Crystal & Symmetry & Case & experiment & Method & Remark & Result \\
\hline
MoSTe & - & sheet, two layers, parallel, Te over Mo & - & r2SCAN+rVV10 & doubtful & work function 6.02 eV \\
TiPtSi2 & Pmn21 & - & - & LAK & - & mean atomic volume 15.6 A^3/atom \\
alpha-Hf & - & - & band gap = 0 eV (hcp, a metal, no gap) & DFT (PBEsol) & - & calculated band gap 0.00 eV \\
SnSi2CGe2 & Imm2 & - & - & TPSS & - & density of states within about 0.4 eV of the Fermi energy 0.203 states/eV per atom \\
Ga2Al2As3Sb & C2 & - & - & DFT (PBE) & doubtful: it includes the strain energy of another functional's geometry & formation enthalpy -0.34 eV atom⁻¹ \\
SiO$_{2}$ & Fd-3m, no. 227 & - & SiO2 (amorphous): electron mass = 0.5 m_e (film, tunnelling effective mass, thermally grown thin oxide, Fowler-Nordheim tunnelling) & GLLB-SC & - & electron effective mass 0.63 m0 \\
GaS & - & 2D form, bilayer, 180° twist, S on top of Ga & - & PBE+D3 & - & CBM depth below vacuum 3.92 eV \\
CoRhNi2Cu2 & Pmm2 & 2 + 2 superlattice & - & DFT (PBEsol) & - & mass per unit volume 9.922 g cm⁻³; avg. NN distance r$_{NN}$ 2.466 angstrom; a 2.542 angstrom; b 3.516 angstrom; length of lattice vector c 15.22 angstrom; mean interatomic distance between cobalt and its 12 nearest neighbouring atoms 2.491 angstrom \\
MgZnO$_{2}$ & P3m1, no. 156 & 2/2 superlattice & - & DFT (PBE) & - & mass per unit volume 4.112 g cm⁻³; avg. NN distance r$_{NN}$ 1.996 angstrom; a 3.298 angstrom; length of lattice vector c 10.44 angstrom; mean interatomic distance between zinc and its 4 nearest neighbouring atoms 2.008 angstrom; mean interatomic distance between magnesium and its 4 nearest neighbouring atoms 1.991 angstrom \\
WMnSr$_2$O$_6$ & Fm-3m & - & - & DFT (PBE) & - & magnetic moment 0.33 μ_B/atom \\
Ti$_{2}$MoWSe$_{2}$S$_{2}$ & P3m1, no. 156 & 1/1 superlattice & - & DFT (PBEsol) & - & formation enthalpy -0.74 eV atom⁻¹ \\
TaVNbCN$_{2}$ & Amm2, no. 38 & 1/1 superlattice & - & PET-MAD-S 1.6 (machine-learned potential) & - & bulk modulus 259 GPa \\
MgCdZn$_{2}$O$_{4}$ & P-4m2, no. 115 & 1/1 superlattice & - & SevenNet-l3i5 (machine-learned potential) & - & single-crystal elastic constant C44 48.78 GPa; polycrystalline Poisson's ratio ν (Hill average) 0.373; polycrystalline P-wave velocity 5.605 km/s; S-wave velocity of the polycrystalline material 2.520 km/s; Debye temperature from elastic constants 356.2 K \\
WGeSi & I4mm, no. 107 & - & - & AM05 & - & density of states within about 0.4 eV of the Fermi energy 0.213 states/eV per atom \\
Heusler LiAg2Sn & Fm-3m & - & - & PET-OMat-S (machine-learned potential) & - & formation enthalpy -0.24 eV atom⁻¹ \\
In2GaAlAs2P2 & Pmm2 & 2 + 2 superlattice & - & PET-MAD-S 1.6 (machine-learned potential) & - & mean atomic volume 24.2 A^3/atom \\
Pb2Sn2TeSSe2 & P4/mmm & 1 + 1 superlattice & - & DFT (PBEsol) & - & G$_{H}$ 27.75 GPa; E$_{Hill}$ 70.88 GPa; single-crystal elastic constant C11 88.48 GPa; single-crystal elastic constant C12 61.41 GPa; single-crystal elastic constant C13 10.95 GPa; single-crystal elastic constant C33 133.3 GPa \\
SnO$_{2}$ & - & 2D form, bilayer, 0° twist, O over deeper-lying O & - & PBE+D3(BJ) & - & calculated lowest direct bandgap 2.642 eV \\
Au & - & - & plasma energy = 8.83 eV (optical constants) & r2SCAN+rVV10 & - & Drude plasma energy ħω_p averaged over directions 9.152 eV; ρ$_{0λ}$ averaged over transport directions 8.477 10⁻¹⁶ Ω m² \\
CdZnSe2 & P-4m2 & - & - & DFT (PBE) & - & electron effective mass 0.07 m0 \\
WS2 & - & sheet, two layers, turned 180°, S over S & - & r2SCAN+rVV10 & - & bilayer binding energy 0.225 J m-2 \\
HfTiZr$_{2}$N$_{4}$ & Pmm2, no. 25 & 1/1 superlattice & - & DFT (PBE) & - & mean atomic volume 11.5 A^3/atom \\
LaRhAs & I4$_{1}$md, no. 109 & - & - & PET-OMat-S (machine-learned potential) & - & formation enthalpy -1.13 eV atom⁻¹ \\
Cs$_{2}$MgCdBr$_{6}$ & P-3m1, no. 164 & 1/1 superlattice & - & DFT (PBEsol) & doubtful & hole effective mass m$_{h}$* harmonically averaged over directions 1.289 m0 \\